First-principles data

the aqueous cleavage of the Si-Ge bond of Si(OSiH3)(GeH3)2-GeH3 (a cluster model of SiGe under its native oxide) by F⁻, 3 further explicit waters, etchant at 1 mol/L, an alternative to the lowest path found, associative path; r2SCAN-D4/SMD//B3LYP-D4 (remark: this method missed its lab check; rough, as a constrained structure stands in for a saddle; ωB97M-V's barriers for Ge and SiGe are far above those from measured etch rates); ΔG‡(25 °C, largest rise from reactants or any earlier minimum) 64.9 kJ mol⁻¹
H3PO4-mediated In–O bond scission in the In2O3 model cluster In(OH)F(H2O)-OIn(OH)2(H2O) in water, 3 additional explicit waters, etchant concentration 1 mol/L, via initial coordination of the entering group to the metal; ωB97M-V/SMD//B3LYP-D4 (remark: this method missed its lab check; the metal has fewer neighbors than in many solids, so may react far more easily than its film; the metal may hold too few waters; ωB97M-V's barriers on metals are below measured ones; forms with a further bridge, which can be much lower, were left out); ΔG‡(25 °C, largest rise from reactants or any earlier minimum) 46.9 kJ mol⁻¹; log10 of the per-bond transition state theory rate in s⁻¹ at 25 °C in 1 M etchant 4.6
HF-induced splitting of Si(NH2)3-NHSi(CH3)3 (SiCN model cluster) at its Si–N bond with H3O⁺ as co-reactant under aqueous conditions, associative mechanism, not the lowest pathway located, 3 additional explicit waters, preformed etchant complex at 1 mol/L; ωB97M-V/C-PCM//B3LYP-D4 (remark: this method missed its lab check; ωB97M-V's Si-N barriers are far below those from measured etch rates); ΔG‡(25 °C, largest rise from reactants or any earlier minimum) 54.1 kJ mol⁻¹
HF-mediated Si–N bond scission in the SiCN model cluster Si(OH)3-N(CH3)2 in water, with 3 extra explicit water molecules and 1 M etchant, via an associative route; LC-ωPBE-D3(BJ)/SMD//B3LYP-D4 (remark: this method missed its lab check; ωB97M-V's Si-N barriers are far below those from measured etch rates); ΔG‡(25 °C, largest rise from reactants or any earlier minimum) 22.0 kJ mol⁻¹; log10 of the per-bond transition state theory rate in s⁻¹ at 25 °C in 1 M etchant 8.9
the aqueous cleavage of the Ge-Ge bond of Ge(OH)3-GeH3 (a cluster model of germanium) by F⁻, 3 further explicit waters, etchant at 1 mol/L, associative path; ωB97M-V/SMD//B3LYP-D4 (remark: this method missed its lab check; ωB97M-V's barriers for Ge and SiGe are far above those from measured etch rates); ΔG‡(25 °C, largest rise from reactants or any earlier minimum) 131.1 kJ mol⁻¹; log10 of the per-bond transition state theory rate in s⁻¹ at 25 °C in 1 M etchant -10.2; log10 of the bimolecular Eyring rate constant per bond (L mol⁻¹ s⁻¹, 25 °C, dilute limit) -10.2
Ga(OH)2(H2O)–AsH2 + H3O⁺(aq) (Ga–As acid hydrolysis, GaAs cluster model), hydrolytic pathway, 1 M etchant, 2 added explicit waters; ωB97M-V/C-PCM//B3LYP-D4 (remark: this method missed its lab check; the metal has fewer neighbors than in many solids, so may react far more easily than its film; the metal may hold too few waters; ωB97M-V's barriers on metals are below measured ones); ΔG‡(25 °C, largest rise from reactants or any earlier minimum) 87.1 kJ mol⁻¹; log10 of the per-bond transition state theory rate in s⁻¹ at 25 °C in 1 M etchant -2.5
attack of NH3(aq) that breaks the Si–N bond of Si(NH2)2F-NHSiH3 (a cluster representing silicon nitride), with 3 extra explicit water molecules and 1 M etchant, via an associative route; LC-ωPBE-D3(BJ)/SMD//B3LYP-D4 (remark: this method missed its lab check; probably overstates the barrier, as another protonated group would leave first; ωB97M-V's Si-N barriers are far below those from measured etch rates); ΔG‡(25 °C, largest rise from reactants or any earlier minimum) 91.3 kJ mol⁻¹; log10 of the per-bond transition state theory rate in s⁻¹ at 25 °C in 1 M etchant -3.2
Si-N bond breaking in silicon nitride (modeled by the cluster Si(NH2)3-N(SiH3)2) by H2O with assistance from 1,2-ethanediamine in aqueous solution, with 3 extra explicit water molecules and 1 M etchant, via an associative route; ωB97M-V/C-PCM//B3LYP-D4 (remark: this method missed its lab check; probably overstates the barrier, as another protonated group would leave first; ωB97M-V's Si-N barriers are far below those from measured etch rates); ΔG‡ at 25 °C (maximum rise in G from the reactants or any prior on- or off-path minimum) 84.2 kJ mol⁻¹; log10 of the per-bond transition state theory rate in s⁻¹ at 25 °C in 1 M etchant -2.0
H3PO4-mediated Sc–O bond scission in the Sc2O3 model cluster Sc(OH)F(H2O)-OSc(OH)2(H2O) in water, 3 additional explicit waters, etchant concentration 1 mol/L, via initial coordination of the entering group to the metal; ωB97M-V/C-PCM//B3LYP-D4 (remark: this method missed its lab check; rough, as its top isn't a saddle; the metal has fewer neighbors than in many solids, so may react far more easily than its film; the metal may hold too few waters; ωB97M-V's barriers on metals are below measured ones; forms with a further bridge, which can be much lower, were left out); ΔG‡(25 °C, largest rise from reactants or any earlier minimum) 48.0 kJ mol⁻¹; log10 of the per-bond transition state theory rate in s⁻¹ at 25 °C in 1 M etchant 4.4
the aqueous cleavage of the Si-O bond of Si(OH)3-OSiH3 (a cluster model of SiO2) by F⁻ with NH4⁺, 3 further explicit waters, etchant at 1 mol/L, its parts already together, associative path; ωB97M-V/SMD//B3LYP-D4 (remark: this method missed its lab check); ΔG‡(25 °C, largest rise from reactants or any earlier minimum) 59.9 kJ mol⁻¹; log10 of the Eyring rate constant per bond (s⁻¹) at 25 °C and 1 M preassociated etchant 2.3
neutral aqueous hydrolysis of Si(OH)3–OSi(OH)F2 (a cluster mimicking SiO2) at the Si–O bond, +3 explicit H2O, pure H2O, associative; ωB97M-V/SMD//B3LYP-D4 (remark: this method missed its lab check); ΔG‡(25 °C, largest rise from reactants or any earlier minimum) 67.9 kJ mol⁻¹; log₁₀(k_TST/s⁻¹) per bond (pure H₂O, 25 °C) 0.9
breaking of the Ge–H bond in Ge(OH)3-H by aqueous HF2⁻, with 3 extra explicit water molecules and 1 M etchant, via an associative route; ωB97M-V/C-PCM//B3LYP-D4 (remark: this method missed its lab check; ωB97M-V's barriers for Ge and SiGe are far above those from measured etch rates); ΔG‡(25 °C, largest rise from reactants or any earlier minimum) 106.9 kJ mol⁻¹; log10 of the per-bond transition state theory rate in s⁻¹ at 25 °C in 1 M etchant -5.9
HF-mediated Si–O bond scission in the SiO2 model cluster Si(OSiH3)F2-OSiH3 in water, with 4 extra explicit water molecules and 1 M etchant, via an associative route; LC-ωPBE-D3(BJ)/SMD//B3LYP-D4 (remark: this method missed its lab check); ΔG‡(25 °C, largest rise from reactants or any earlier minimum) 48.2 kJ mol⁻¹; log10 of the per-bond transition state theory rate in s⁻¹ at 25 °C in 1 M etchant 4.3
OH⁻-mediated Ge–Ge scission of GeH(GeH3)(SiH3)-GeH3 (a cluster representing SiGe) in aqueous medium, extra explicit H2O: 3, etchant: 1 mol/L, pathway: direct, no adduct; LC-ωPBE-D3(BJ)/SMD//B3LYP-D4 (remark: this method missed its lab check; ωB97M-V's barriers for Ge and SiGe are far above those from measured etch rates); ΔG‡(25 °C, largest rise from reactants or any earlier minimum) 125.1 kJ mol⁻¹; log10 of the per-bond transition state theory rate in s⁻¹ at 25 °C in 1 M etchant -9.1
the aqueous oxidation of the Si-H bond of Si(OH)3-H by H2O2, 3 further explicit waters, etchant at 1 mol/L, an alternative to the lowest path found, multistep oxidation; r2SCAN-D4/SMD//B3LYP-D4 (remark: this method missed its lab check); ΔG‡(25 °C, largest rise from reactants or any earlier minimum) 80.9 kJ mol⁻¹
aqueous Ti(OH)3-OTi(OH)3 + H2PO4⁻ reaction (Ti–O cleavage, TiO2 cluster model), 1 M etchant, 3 extra explicit solvent waters, competing path to the lowest found, bond from metal to incoming group forms first; ωB97M-V/SMD//B3LYP-D4 (remark: this method missed its lab check; the metal has fewer neighbors than in many solids, so may react far more easily than its film; the metal may hold too few waters; ωB97M-V's barriers on metals are below measured ones; forms with a further bridge, which can be much lower, were left out); ΔG‡(25 °C, largest rise from reactants or any earlier minimum) 62.1 kJ mol⁻¹